Calculated properties

Compound & Space group & Functional & E$_f$ [eV atom⁻¹] & experimental value \\
\hline
B2 PbSe & - & rev-vdW-DF2 & -0.37 & PbSe (Fm-3m): formation enthalpy = -102.9 kJ/mol (298 K) \\
WC-type TaAs & - & PET-MAD-S 1.6 (machine-learned potential) & -0.63 & - \\
WMn$_2$Al & Fm-3m, no. 225 & PET-OMat-S (machine-learned potential) & -0.24 & - \\
BiOCl & Pnma, no. 62 & MACE-MPA-0+D3(BJ) (machine-learned potential) & -1.46 & BiOCl (P4/nmm): formation enthalpy = -87.3 kcal/mol, or -1.26 eV/atom (298 K) \\